First-principles data

Formula  System  Method  Remark  Result
low quartz (silicon dioxide)  defect pair of a P dopant on a Si site and a Ga dopant on a Si site, in the q = 0 charge state  DFT-r2SCAN  -  Bader charge of Si (one atom 4.1 Å from the defect's centre) 3.25 e; Bader charge of Si (one atom 4.5 Å from the defect's centre) 3.26 e
β-gallia  Al interstitial  DFT-HSE06  this charge state isn't settled  distance from the Al atom to its nearest neighbour, O (charge +3) 1.79 Å
gaseous VI3  -  PBE0-D3(BJ)  -  energy of the broken-symmetry singlet relative to the triplet 42.0 kJ/mol
an isolated pair of neutral Li and Pt atoms  lowest electronic state found  scalar-relativistic r2SCAN  -  highest occupied orbital energy (0.4 Å apart) -3.34 eV; highest occupied orbital energy (0.45 Å apart) -3.41 eV; highest occupied orbital energy (0.5 Å apart) -3.48 eV; highest occupied orbital energy (0.6 Å apart) -3.62 eV; highest occupied orbital energy (0.7 Å apart) -3.77 eV; highest occupied orbital energy (0.8 Å apart) -3.93 eV